First-principles data

r²SCAN+D3(BJ) predicts that PtSSe (R-3m) (R-3m site ordering, fraction of unlike pairs = 38%) has an energy per atom referenced to the R-3m-ordered phase with 25% unlike pairs of 3.586 meV/atom.
LDA gives Pb2STe (R-3m) (R3m site ordering, fraction of unlike pairs = 50%) (remark: doubtful: it includes the strain energy of another functional's geometry) an energy per atom referenced to the R-3m-ordered phase with 25% unlike pairs of -1.145 meV/atom.